Relaxed structures from a DFT study of these cases:
- a 2-atom Mn cluster on Mo(110)
- a single Mn adatom on Mo(110)
- a 3-atom Mn cluster on Mo(110)
- a 4-atom Mn cluster on Mo(110)
- a 5-atom Mn cluster on Mo(110)
- a 6-atom Mn cluster on Mo(110)

They can include metastable forms and reference structures, such as a clean host or a free molecule. Learned potentials proposed many of the starting structures, and made any amorphous part.

A slab (Mn6Mo96), relaxed in RPBE with the first 48 atoms held:
102
Lattice="10.9981 -7.7769 0 7.3321 10.3691 0 0 0 25.4533" pbc="T T F"
Mo 7.332 -5.185 2.02
Mo 10.081 -5.185 2.02
Mo 3.667 -2.592 2.02
Mo 6.416 -2.592 2.02
Mo 9.165 -2.592 2.02
Mo 11.915 -2.592 2.02
Mo 0 0 2.02
Mo 2.749 0 2.02
Mo 5.499 0 2.02
Mo 8.248 0 2.02
Mo 10.998 0 2.02
Mo 13.748 0 2.02
Mo 1.833 2.592 2.02
Mo 4.583 2.592 2.02
Mo 7.332 2.592 2.02
Mo 10.081 2.592 2.02
Mo 12.832 2.592 2.02
Mo 15.581 2.592 2.02
Mo 3.667 5.185 2.02
Mo 6.416 5.185 2.02
Mo 9.165 5.185 2.02
Mo 11.915 5.185 2.02
Mo 5.499 7.777 2.02
Mo 8.248 7.777 2.02
Mo 9.165 -6.481 4.265
Mo 5.499 -3.889 4.265
Mo 8.248 -3.889 4.265
Mo 10.998 -3.889 4.265
Mo 1.833 -1.296 4.265
Mo 4.583 -1.296 4.265
Mo 7.332 -1.296 4.265
Mo 10.081 -1.296 4.265
Mo 12.832 -1.296 4.265
Mo 0.916 1.296 4.265
Mo 3.667 1.296 4.265
Mo 6.416 1.296 4.265
Mo 9.165 1.296 4.265
Mo 11.915 1.296 4.265
Mo 14.664 1.296 4.265
Mo 2.749 3.889 4.265
Mo 5.499 3.889 4.265
Mo 8.248 3.889 4.265
Mo 10.998 3.889 4.265
Mo 13.748 3.889 4.265
Mo 4.583 6.48 4.265
Mo 7.332 6.48 4.265
Mo 10.081 6.48 4.265
Mo 6.416 9.073 4.265
Mo 10.075 -5.195 6.499
Mo 3.665 -2.592 6.52
Mo 6.409 -2.592 6.53
Mo 9.159 -2.591 6.509
Mo 11.926 -2.578 6.502
Mo 2.755 -0.001 6.509
Mo 5.506 0 6.53
Mo 8.25 0 6.52
Mo 11.004 0.013 6.508
Mo 13.752 0.012 6.506
Mo 1.839 2.602 6.499
Mo 4.589 2.606 6.513
Mo 7.333 2.588 6.518
Mo 10.08 2.594 6.515
Mo 12.827 2.597 6.52
Mo 15.573 2.582 6.512
Mo 3.674 5.195 6.513
Mo 6.42 5.18 6.52
Mo 9.167 5.182 6.515
Mo 11.913 5.189 6.518
Mo 14.658 5.171 6.513
Mo 5.494 7.765 6.506
Mo 8.242 7.764 6.508
Mo 7.321 10.355 6.502
Mo 5.488 -3.87 8.681
Mo 8.218 -3.925 8.729
Mo 10.993 -3.88 8.703
Mo 4.569 -1.277 8.731
Mo 7.345 -1.315 8.731
Mo 10.099 -1.258 8.724
Mo 12.843 -1.278 8.686
Mo 0.921 1.289 8.703
Mo 3.697 1.332 8.729
Mo 6.427 1.278 8.681
Mo 9.153 1.298 8.674
Mo 11.895 1.3 8.662
Mo 14.657 1.3 8.653
Mo 2.783 3.921 8.731
Mo 5.508 3.875 8.67
Mo 8.259 3.884 8.664
Mo 10.988 3.893 8.664
Mo 13.739 3.902 8.67
Mo 16.464 3.856 8.731
Mo 4.59 6.477 8.653
Mo 7.351 6.477 8.662
Mo 10.094 6.479 8.674
Mo 9.148 9.035 8.724
Mo 6.404 9.055 8.686
Mn 11.034 -7.691 10.756
Mn 10.129 -5.099 10.766
Mn 11.879 -2.681 10.756
Mn 9.145 -2.578 10.766
Mn 2.77 -0.014 10.767
Mn 1.787 2.504 10.765

A slab (Mn6Mo96), relaxed in PBEsol with the first 48 atoms held:
102
Lattice="10.8412 -7.6659 0 7.2275 10.2212 0 0 0 25.0901" pbc="T T F"
Mo 7.227 -5.111 1.991
Mo 9.938 -5.111 1.991
Mo 3.614 -2.555 1.991
Mo 6.324 -2.555 1.991
Mo 9.034 -2.555 1.991
Mo 11.745 -2.555 1.991
Mo 0 0 1.991
Mo 2.71 0 1.991
Mo 5.42 0 1.991
Mo 8.13 0 1.991
Mo 10.841 0 1.991
Mo 13.552 0 1.991
Mo 1.807 2.555 1.991
Mo 4.517 2.555 1.991
Mo 7.227 2.555 1.991
Mo 9.937 2.555 1.991
Mo 12.649 2.555 1.991
Mo 15.359 2.555 1.991
Mo 3.614 5.111 1.991
Mo 6.324 5.111 1.991
Mo 9.035 5.111 1.991
Mo 11.745 5.111 1.991
Mo 5.42 7.666 1.991
Mo 8.13 7.666 1.991
Mo 9.034 -6.388 4.205
Mo 5.42 -3.833 4.205
Mo 8.13 -3.833 4.205
Mo 10.841 -3.833 4.205
Mo 1.807 -1.277 4.205
Mo 4.517 -1.277 4.205
Mo 7.227 -1.278 4.205
Mo 9.938 -1.278 4.205
Mo 12.649 -1.277 4.205
Mo 0.903 1.277 4.205
Mo 3.614 1.277 4.205
Mo 6.324 1.277 4.205
Mo 9.034 1.277 4.205
Mo 11.745 1.277 4.205
Mo 14.455 1.277 4.205
Mo 2.71 3.833 4.205
Mo 5.42 3.833 4.205
Mo 8.13 3.833 4.205
Mo 10.841 3.833 4.205
Mo 13.552 3.833 4.205
Mo 4.517 6.388 4.205
Mo 7.227 6.388 4.205
Mo 9.938 6.388 4.205
Mo 6.324 8.944 4.205
Mo 9.923 -5.122 6.392
Mo 3.613 -2.555 6.426
Mo 6.317 -2.555 6.438
Mo 9.024 -2.551 6.413
Mo 11.758 -2.537 6.404
Mo 2.72 -0.004 6.414
Mo 5.428 0 6.438
Mo 8.132 0 6.426
Mo 10.846 0.011 6.415
Mo 13.555 0.011 6.416
Mo 15.349 2.544 6.419
Mo 1.822 2.567 6.392
Mo 4.527 2.568 6.416
Mo 7.231 2.55 6.421
Mo 9.936 2.557 6.418
Mo 12.643 2.56 6.424
Mo 3.623 5.123 6.419
Mo 6.329 5.106 6.424
Mo 9.036 5.109 6.418
Mo 11.741 5.116 6.421
Mo 14.445 5.098 6.416
Mo 5.417 7.655 6.416
Mo 8.126 7.655 6.415
Mo 7.214 10.202 6.403
Mo 10.836 -3.831 8.538
Mo 0.909 1.276 8.538
Mo 11.724 1.279 8.54
Mo 14.446 1.28 8.533
Mo 5.435 3.82 8.546
Mo 8.14 3.827 8.542
Mo 10.832 3.839 8.542
Mo 13.537 3.846 8.546
Mo 4.526 6.386 8.533
Mo 7.247 6.387 8.54
Mo 8.094 -3.865 8.615
Mo 5.406 -3.813 8.562
Mo 4.498 -1.256 8.614
Mo 7.247 -1.299 8.614
Mo 12.656 -1.268 8.576
Mo 9.949 -1.24 8.611
Mo 3.651 1.309 8.615
Mo 6.339 1.258 8.562
Mo 9.023 1.278 8.554
Mo 16.223 3.81 8.608
Mo 2.749 3.856 8.608
Mo 9.949 6.387 8.554
Mo 6.317 8.935 8.576
Mo 9.023 8.905 8.612
Mn 10.898 -7.508 10.528
Mn 12.535 -5.182 10.509
Mn 10.052 -5.039 10.51
Mn 11.689 -2.713 10.529
Mn 9.128 -2.645 10.519
Mn 2.616 0.091 10.518

A slab (Mn6Mo96, net moment 5.3 μB), relaxed in RPBE with the first 48 atoms held:
102
Lattice="10.9981 -7.7769 0 7.3321 10.3691 0 0 0 25.4533" pbc="T T F"
Mo 7.332 -5.185 2.02
Mo 10.081 -5.185 2.02
Mo 3.667 -2.592 2.02
Mo 6.416 -2.592 2.02
Mo 9.165 -2.592 2.02
Mo 11.915 -2.592 2.02
Mo 0 0 2.02
Mo 2.749 0 2.02
Mo 5.499 0 2.02
Mo 8.248 0 2.02
Mo 10.998 0 2.02
Mo 13.748 0 2.02
Mo 1.833 2.592 2.02
Mo 4.583 2.592 2.02
Mo 7.332 2.592 2.02
Mo 10.081 2.592 2.02
Mo 12.832 2.592 2.02
Mo 15.581 2.592 2.02
Mo 3.667 5.185 2.02
Mo 6.416 5.185 2.02
Mo 9.165 5.185 2.02
Mo 11.915 5.185 2.02
Mo 5.499 7.777 2.02
Mo 8.248 7.777 2.02
Mo 9.165 -6.481 4.265
Mo 5.499 -3.889 4.265
Mo 8.248 -3.889 4.265
Mo 10.998 -3.889 4.265
Mo 1.833 -1.296 4.265
Mo 4.583 -1.296 4.265
Mo 7.332 -1.296 4.265
Mo 10.081 -1.296 4.265
Mo 12.832 -1.296 4.265
Mo 0.916 1.296 4.265
Mo 3.667 1.296 4.265
Mo 6.416 1.296 4.265
Mo 9.165 1.296 4.265
Mo 11.915 1.296 4.265
Mo 14.664 1.296 4.265
Mo 2.749 3.889 4.265
Mo 5.499 3.889 4.265
Mo 8.248 3.889 4.265
Mo 10.998 3.889 4.265
Mo 13.748 3.889 4.265
Mo 4.583 6.48 4.265
Mo 7.332 6.48 4.265
Mo 10.081 6.48 4.265
Mo 6.416 9.073 4.265
Mo 10.087 -5.195 6.498
Mo 3.675 -2.588 6.522
Mo 6.415 -2.586 6.519
Mo 9.177 -2.587 6.503
Mo 11.923 -2.58 6.506
Mo 2.747 0.002 6.529
Mo 5.497 -0.001 6.53
Mo 8.253 -0.004 6.533
Mo 10.998 0.013 6.506
Mo 13.756 0.012 6.501
Mo 1.834 2.593 6.519
Mo 4.577 2.594 6.528
Mo 7.326 2.585 6.52
Mo 10.075 2.592 6.516
Mo 12.817 2.59 6.506
Mo 15.568 2.579 6.505
Mo 3.679 5.194 6.501
Mo 6.418 5.18 6.517
Mo 9.167 5.185 6.514
Mo 11.911 5.188 6.52
Mo 14.655 5.174 6.496
Mo 5.507 7.772 6.521
Mo 8.255 7.776 6.519
Mo 7.323 10.357 6.506
Mo 12.864 -1.246 8.647
Mo 14.666 1.296 8.639
Mo 11.872 -6.531 8.745
Mo 8.24 -3.895 8.684
Mo 11.003 -3.894 8.711
Mo 13.772 -3.833 8.747
Mo 1.843 -1.297 8.678
Mo 4.599 -1.293 8.671
Mo 7.364 -1.309 8.727
Mo 3.622 1.329 8.73
Mo 6.406 1.285 8.669
Mo 9.153 1.293 8.682
Mo 11.896 1.318 8.658
Mo 16.452 3.82 8.687
Mo 5.502 3.879 8.677
Mo 8.244 3.886 8.66
Mo 10.983 3.903 8.676
Mo 13.715 3.883 8.689
Mo 4.604 6.465 8.667
Mo 7.342 6.469 8.666
Mo 10.09 6.484 8.664
Mo 12.84 6.47 8.714
Mo 6.437 9.051 8.67
Mo 10.122 -1.264 8.753
Mn 10.095 -5.272 10.625
Mn 11.957 -2.512 10.691
Mn 7.5 -5.183 10.781
Mn 12.817 -5.166 10.791
Mn 9.189 -2.702 10.805
Mn 10.927 -3.998 12.48

A slab (Mn6Mo96, net moment 2.9 μB), relaxed in PBEsol with the first 48 atoms held:
102
Lattice="10.8412 -7.6659 0 7.2275 10.2212 0 0 0 25.0901" pbc="T T F"
Mo 7.227 -5.111 1.991
Mo 9.938 -5.111 1.991
Mo 3.614 -2.555 1.991
Mo 6.324 -2.555 1.991
Mo 9.034 -2.555 1.991
Mo 11.745 -2.555 1.991
Mo 0 0 1.991
Mo 2.71 0 1.991
Mo 5.42 0 1.991
Mo 8.13 0 1.991
Mo 10.841 0 1.991
Mo 13.552 0 1.991
Mo 1.807 2.555 1.991
Mo 4.517 2.555 1.991
Mo 7.227 2.555 1.991
Mo 9.937 2.555 1.991
Mo 12.649 2.555 1.991
Mo 15.359 2.555 1.991
Mo 3.614 5.111 1.991
Mo 6.324 5.111 1.991
Mo 9.035 5.111 1.991
Mo 11.745 5.111 1.991
Mo 5.42 7.666 1.991
Mo 8.13 7.666 1.991
Mo 9.034 -6.388 4.205
Mo 5.42 -3.833 4.205
Mo 8.13 -3.833 4.205
Mo 10.841 -3.833 4.205
Mo 1.807 -1.277 4.205
Mo 4.517 -1.277 4.205
Mo 7.227 -1.278 4.205
Mo 9.938 -1.278 4.205
Mo 12.649 -1.277 4.205
Mo 0.903 1.277 4.205
Mo 3.614 1.277 4.205
Mo 6.324 1.277 4.205
Mo 9.034 1.277 4.205
Mo 11.745 1.277 4.205
Mo 14.455 1.277 4.205
Mo 2.71 3.833 4.205
Mo 5.42 3.833 4.205
Mo 8.13 3.833 4.205
Mo 10.841 3.833 4.205
Mo 13.552 3.833 4.205
Mo 4.517 6.388 4.205
Mo 7.227 6.388 4.205
Mo 9.938 6.388 4.205
Mo 6.324 8.944 4.205
Mo 9.935 -5.127 6.392
Mo 3.622 -2.553 6.424
Mo 6.316 -2.546 6.418
Mo 9.043 -2.541 6.4
Mo 11.76 -2.534 6.401
Mo 2.709 -0.001 6.429
Mo 5.418 0.002 6.433
Mo 8.134 0 6.434
Mo 10.843 0.017 6.414
Mo 13.559 0.011 6.417
Mo 15.348 2.542 6.417
Mo 1.81 2.554 6.423
Mo 4.511 2.558 6.431
Mo 7.221 2.55 6.421
Mo 9.932 2.557 6.42
Mo 12.636 2.555 6.418
Mo 3.626 5.118 6.41
Mo 6.327 5.106 6.42
Mo 9.037 5.111 6.415
Mo 11.743 5.114 6.426
Mo 14.445 5.096 6.401
Mo 5.429 7.658 6.427
Mo 8.139 7.662 6.42
Mo 7.218 10.208 6.41
Mo 8.097 -3.82 8.535
Mo 4.533 -1.273 8.546
Mo 12.676 -1.235 8.54
Mo 6.315 1.273 8.546
Mo 11.727 1.3 8.54
Mo 14.458 1.277 8.525
Mo 8.126 3.833 8.536
Mo 4.538 6.368 8.545
Mo 7.24 6.371 8.547
Mo 9.95 6.391 8.541
Mo 6.344 8.914 8.542
Mo 5.429 -3.84 8.597
Mo 10.837 -3.834 8.555
Mo 13.575 -3.794 8.639
Mo 1.824 -1.287 8.557
Mo 7.256 -1.279 8.605
Mo 9.959 -1.238 8.634
Mo 0.881 1.208 8.603
Mo 3.568 1.309 8.613
Mo 9.023 1.284 8.56
Mo 5.424 3.822 8.558
Mo 13.528 3.832 8.575
Mo 16.233 3.775 8.585
Mo 10.828 3.851 8.556
Mn 9.966 -5.067 10.326
Mn 11.729 -2.544 10.45
Mn 12.494 -5.068 10.545
Mn 7.508 -5.111 10.592
Mn 9.083 -2.72 10.554
Mn 10.71 -3.903 12.12
